How well do first-principles methods describe full-Heusler Co2ZrSn?

### Density
| source | value | notes |
|---|---|---|
| lab | 8.99 g/cm³ | AlCu2Mn type, X-ray density |
| r²SCAN | 8.87 g/cm³ | calculated |
| GGA-PBEsol | 9.126 g/cm³ | calculated |
| GGA-PBE | 8.75 g/cm³ | calculated |